Calculated properties

[PBE0-D3(BJ)/SMD//B3LYP-D4 with 12 explicit outer waters] ligand substitution [Ni(H3SiO4)(H2O)5]⁺ + H3SiO4⁻ → [Ni(H3SiO4)2(H2O)4] + H2O in aqueous solution, ligand, in any protonation state: silicate (remark: the same calculation in ωB97M-V/SMD missed its lab check; the method's mean absolute error on like measurements is 2.2 log units): base-10 logarithm of the binding constant K at 25 °C = 0.9
[PBE0-D3(BJ)//ωB97X-D3(BJ)] gas-phase dissociative ionization e⁻ + SnH2(OMe) → SnH(OMe) + H⁺ + 2 e⁻ (remark: not checked against measurements): thermodynamic threshold (T = 0 K) = 15.12 eV
[rev-vdW-DF2//r²SCAN+rVV10] hydroxylated α-cristobalite SiO2(101) with 4.9 single silanols per nm², etch step (*O)3SiF + HCl(g) → (*O)2SiClF + *OH (HCl breaking the Si-O back bond), simulation cell with a 1.63 nm² cross-section parallel to the surface (remark: r2SCAN+rVV10 missed its lab check on barriers): activation barrier relative to the adsorbed state = 1.55 eV, energy of the transition state relative to the isolated reactants = 1.09 eV, Eb,rev = 0.22 eV
[ωB97M-V//ωB97X-D3(BJ)] gas-phase dissociation SiCpH⁻ (rearranged) → SiCp + H⁻ (remark: not checked against measurements): D(0 K) = 2.80 eV
[r²SCAN+rVV10 with HSE06 band edges] 2H-tungsten disulphide, Al in an interstitial position (Al_i) (remark: a lower state may be missing; a charge may not be stable): charge-state transition level (3+/2+) referenced to the VBM = 0.04 eV, charge-state transition level (3+/2+) under the CBM = 1.54 eV
[PBE0-D3(BJ)/SMD//B3LYP-D4] aqueous etch step in which acetic acid breaks the Ge-O bond of the GeO2 model cluster Ge(OH)3-OGe(OH)3, associative attack at 1 molar etchant, with 3 more water molecules included explicitly (remark: this method missed its lab check): ΔG(separated reactants → reactant complex) at 25 °C = 5.1 kJ mol⁻¹, ΔG_TS1 relative to the sum of the isolated reactants (Ge–O bond making, T = 25 °C) = 39.0 kJ mol⁻¹, Gibbs energy change from the separated reactants to the first intermediate (adduct) at 25 °C = 26.5 kJ mol⁻¹, Gibbs free energy of the second transition state (H transfer) relative to the separated reactants at 25 °C = 30.3 kJ mol⁻¹, Gibbs free energy change from the separated reactants to the second intermediate, an adduct, at 25 °C = 32.1 kJ mol⁻¹, ΔG‡ for Ge-O bond cleavage via TS3 measured from the separated reactants at 25 °C = 42.9 kJ mol⁻¹
[ωB97M(2)//PBE0-D3(BJ)] gas-phase reaction AlF3(PH3) → AlF3 + PH3 (remark: this method missed its lab check): bond dissociation enthalpy (BDE) at 298 K = 80.3 kJ mol⁻¹
[rev-vdW-DF2] CHCHCHCCH adsorbed on Ni/Si-terminated NiSi(010) (axes b < a < c): net Bader charge of the adsorbate = -2.39 e, Δφ on adsorption at 1.16 nm² per adsorbate = -0.54 eV, largest harmonic frequency of the adsorbed species = 3071 cm^-1
[r²SCAN+rVV10] fluorosilicate glass (SiOF) with 7% F (modelled as Si36F8O68), reaction Si-F + HCl → Si-Cl + HF of one molecule with one Si-F bond, at one 1.58 Å bond picked for a low transition state, with the attacked Si bonded to F at 1.58, O at 1.61, O at 1.61 and O at 1.61 Å, and the leaving F to 1 Si, at the transition state (remark: the glass is a bond-switching model): wavenumber of the imaginary mode with the remaining glass immobilised = 361 cm^-1, Si···F separation of the attacked centre and the leaving atom = 1.86 Å, distance between the attacked Si and the Cl of the molecule = 2.38 Å, separation of the migrating hydrogen from the molecule-derived chlorine = 1.58 Å, distance of the transferred hydrogen atom from the leaving fluorine atom = 1.12 Å
[r²SCAN+rVV10] free-standing (111) slab of polar orthorhombic (Pca21) ZrO2 with 5 cation layers, 1 by 2 cell, polar axis c, positive face gains 1 F⁻ and negative face has as many O swapped out for F per 92 Å² cell (remark: not checked against measurements): mean cation–F bond length for 2-coordinate F on the negatively polarized surface = 2.19 Å, mean QTAIM charge of F coordinated by 2 cations at the negative-polarization surface = -0.79 e, mean cation–O bond length for 2-coordinate O on the negatively polarized surface = 2.00 Å, mean QTAIM charge of O coordinated by 2 cations at the negative-polarization surface = -1.26 e, mean cation–O bond length for 3-coordinate O on the negatively polarized surface = 2.15 Å, mean QTAIM charge of O coordinated by 3 cations at the negative-polarization surface = -1.34 e
[DD-r²SCAN] monoclinic hafnium dioxide in P2_1/c, No. 14, substitutional Os on the Hf site (Os_Hf), total magnetic moment 1 μB for q = +3 and 2 μB for q = +2 (remark: the host also self-traps holes; such values missed their lab check): vertical absorption energy for exciting a valence band electron to the defect at charge +3 = 1.61 eV
[DFT-LDA] wurtzite AlN containing 16.7 at.% yttrium relative to total cations, (0001) thin film under +1% biaxial strain, one quasirandom Al40Y8N48 supercell, monodomain state (remark: not checked against measurements): e33 = 2.19 C/m2, e31 = -0.75 C/m2, e15 = -0.35 C/m2, piezoelectric modulus e31,f of a laterally clamped film = -1.77 C/m2
[r²SCAN] copper in Fm-3m, No. 225, freestanding (111) thin film (t = 3.92 nm), 19 monolayers, 300 K, transport along [10-1], projected onto atomic spheres: G_surf/G_total (ballistic, surface states having over 75% of their weight within 5 Å of the surface) = 1 %
[LAK] Ti5Si3 in P63/mcm (remark: not checked against measurements): ballistic conductance per unit area across the (0001) plane = 0.401 ×10¹⁵ S/m², ballistic conductance per unit area across the (10-10) plane = 0.279 ×10¹⁵ S/m², ballistic conductance per unit area across the (11-20) plane = 0.276 ×10¹⁵ S/m², ballistic conductance per unit area across the (10-11) plane = 0.377 ×10¹⁵ S/m², direction-averaged specific Sharvin conductance = 0.340 ×10¹⁵ S/m²
[r²SCAN+rVV10] wurtzite Al0.67Sc0.33N containing 12.5 at.% indium relative to total cations, zero stress, single Al26Sc16In6N48 SQS, monodomain state (remark: this method missed its lab check): d33 = 21.0 pm/V, d31 = -7.8 pm/V, d15 = -2.9 pm/V, effective d33,f of a film clamped by its substrate, along c = 11.32 pm/V
[transition-state theory on optB88-vdW//r²SCAN+rVV10 (no better than guessing on published processes)] Cu(111) (bare) versus SiOCH, represented by methylated amorphous SiO2 with 2.8 Si–CH3 and 1.4 OH per nm², initial uptake of Si2Cl6 with no inhibitor, partial pressure of the precursor: 10 Pa (remark: r2SCAN+rVV10 missed its lab check on sticking probabilities; first steps on ideal surfaces, not a film's selectivity; one patch of a glass that a learned potential made; the slab may have a lower form; this approach missed its lab check on selectivity; uptake on Cu(111) may be too low): decadic logarithm of the uptake rate ratio r(Cu(111))/r(SiOCH) at 250 °C = 1.4, decadic logarithm of the uptake rate ratio r(Cu(111))/r(SiOCH) at 400 °C = 1.2
[r²SCAN-D4//PBE0-D3(BJ)] gas-phase reaction TeHEt → Te + C2H6 (remark: not checked against measurements; spin-orbit coupling is treated only roughly): reaction enthalpy ΔHr at T = 298 K = 69.2 kJ mol⁻¹
[RPBE//rev-vdW-DF2] reaction MoH2(cyclo[CCHCHCHCH])(Cp)* → MoH2(Cp)* + cyclo[CCHCHCHCH]* on Mo(110) (remark: this method puts whole depositions too far uphill): reaction energy for separately adsorbed reactants and products = -0.04 eV
[HSE06//r²SCAN+rVV10] initially bare Si0.5Ge0.5(100), with buckled dimers (p(2×2)), after adsorbing 9.8 Br per nm², 1.23 nm² cell (remark: a rebuilt layer, which a real surface needn't reach; one random arrangement of the alloy; r2SCAN+rVV10 missed its lab check on level shifts): ΔE_vac vs. the unmodified surface (referenced to the potential deep in the slab) = 0.22 eV
[r²SCAN] germanium, H in an interstitial position (H_i), charge state -1: interatomic distance r between H and its 8th–10th closest Ge atoms = 2.97 Å, radial spring constant between hydrogen and the 8th to 10th closest germanium atoms = 0.1 eV/Å²
[rev-vdW-DF2] SiH3F* ⟶ SiH3* + F* at the Ni-terminated (100) facet of δ-phase Ni2Si (lattice constants b < a < c) (remark: this method missed its lab check; it probably has a faster way to split; only an estimate, as no saddle converged): ETS − EIS, with the adsorbed reactant as initial state = 0.83 eV, transition-state energy referenced to the vapour-phase reactant = -0.97 eV
[HSE] ordered Sc0.125Al0.875N in Cm, No. 8, substitutional Zr on the Sc site (Zr_Sc), ordered alloy (remark: a further charge may be stable; this method missed its lab check): most positive stable charge state = 1 e, lowest thermodynamically stable charge state = 0.00 e
[rev-vdW-DF2] (3-aminopropyl)triethoxysilane adsorbed on bare RuO2(110), coverage 0.85 per nm², reacted: split into SiC7H18NO2 (on O and Ru) and C2H5O (on Ru), 1 Si-O bond opened (remark: the same calculation in r2SCAN+rVV10 missed its lab check; other products may be lower): reactive adsorption energy from the gas (negative if exothermic) = -3.78 eV
[HSE] alpha-aluminium oxide in R-3c, No. 167, substitutional Zn on the Al site (Zn_Al), ground-state configuration in each charge state (remark: not checked against measurements): charge-state transition level (+/0) referenced to the VBM = 0.57 eV, pressure coefficient of ε(+1/0) − EV = -1 meV/GPa, pressure derivative of the (+1/0) level depth below the conduction-band minimum = 52 meV/GPa
[r²SCAN] reduced-density amorphous InGaZnO4 (ρ = 5.24 g cm⁻³), O atom (bonded to 3 Ga; 3.76 Å from the defect) at an O vacancy holding one H (charge +1; as H on metal; the missing O was bonded to 1 Ga and 2 Zn; nearest metals Ga at 1.6 Å, Zn at 2.0 Å, Zn at 2.1 Å, Zn at 3.4 Å and Ga at 3.6 Å) (remark: not checked against measurements; a learned potential made the glass; without the cell's charged background, about 0.2 eV higher per unit of positive charge; with the core hole its sign may differ): initial-state ΔBE(O 1s) vs. the O mean in the defect-free film = 0.05 eV, initial-state ΔBE(O 1s) vs. the same atom without the defect = 0.11 eV
[r²SCAN with semicore states] amorphous In-Ga-Zn-O (In:Ga:Zn = 1:3:2), Ga atom (bonded to 4 O at 1.83 to 1.87 Å), sample 1, generated by quenching, no defect introduced (remark: such values missed their lab check; a learned potential made the glass): gallium-71 quadrupolar coupling C_Q = 29.1 MHz
[HSE06//r²SCAN+rVV10] MgO(111) pre-fluorinated to 13.1 bridging F/nm², with 6.6 O/nm² subsequently replaced at 2 F per O, reaction O(surface) + F2(g) → 2 F(surface) + 1/2 O2(g), simulation cell with a 0.92 nm² cross-section parallel to the surface (remark: not checked against measurements; a rebuilt layer, which a real surface needn't reach): mean energy change of the reaction on going from zero to this coverage = -4.87 eV
[DFT-LDA] Pca2₁ Hf0.5Zr0.5O2 with 25% Ce on the cation sites, 0 GPa, one Hf12Zr12Ce8O64 quasirandom supercell, spatially uniform +P to −P switching, tetragonal pathway (remark: not checked against measurements): ferroelectric switching barrier = 5.0 meV per formula unit, energy of the switched state relative to the initial state, with the dopant sites unchanged = -2.2 meV per formula unit, ferroelectric polarization Ps along c, half of the total reversal 2P_s = 37.9 μC/cm²
[PBE0-D3(BJ)//ωB97X-D3(BJ)] the gas-phase dissociative electron attachment e⁻ + TaH2Cl2 → TaH2Cl⁻ + Cl (remark: not checked against measurements; a ground state's spin is unsure): thermodynamic threshold (T = 0 K) = 3.89 eV
[HSE06 on r²SCAN geometries] amorphous In-Ga-Zn-O (In:Ga:Zn = 1:2:1), O atom (neighbours Zn at 2.03 Å (which has 4 O), In at 2.14 Å (5 O), In at 2.15 Å (6 O), In at 2.26 Å (4 O); 3.28 Å from the defect) at an O vacancy holding one H (charge 0; as H on metal; the missing O was bonded to 2 In, 1 Ga and 1 Zn; nearest metals In at 1.7 Å, Zn at 1.9 Å, Ga at 2.5 Å, In at 2.7 Å and Zn at 3.9 Å) (remark: a learned potential made the glass; this form is never the stable one in HSE06): local s spin magnetization inside the PAW sphere = 0.007 electrons, p-projected spin density integrated over the atomic PAW sphere = 0.050 electrons
[harmonic transition-state theory on optB88-vdW//rev-vdW-DF2] surface reaction NH2NH_ads → NH2N_ads + H_ads on single-crystal Ni(111) (remark: the same calculation in rev-vdW-DF2 missed its lab check on barriers): log10 of the forward rate constant in s⁻¹ at 200 °C = 3.3, log10 of the forward rate constant in s⁻¹ at 300 °C = 5.3, log10 of the forward rate constant in s⁻¹ at 400 °C = 6.7, lg(k_rev/s⁻¹) at 300 °C, site-normalised, unit coverages = 1.6
[GGA-PBEsol] rocksalt niobium(IV) carbide (remark: not checked against measurements): ballistic conductance per unit area across the (001) plane = 0.936 ×10¹⁵ S/m², ballistic conductance per unit area across the (110) plane = 1.07 ×10¹⁵ S/m², ballistic conductance per unit area across the (111) plane = 1.12 ×10¹⁵ S/m², direction-averaged specific Sharvin conductance = 1.06 ×10¹⁵ S/m²